First-principles data

According to r²SCAN, Al2AuLi [Fm-3m, #225] has a √⟨v_F²⟩ of 8.66 10⁵ m/s, an ω_p,a of 4.75 eV, an unscreened plasma frequency along b of 4.75 eV and a c-axis plasma frequency of 4.75 eV.
According to r²SCAN, Ag5Zn3Al3 [R3m] has a √⟨v_F²⟩ of 10.22 10⁵ m/s, an ω_p,a of 5.95 eV, an unscreened plasma frequency along b of 5.95 eV and a c-axis plasma frequency of 6.46 eV.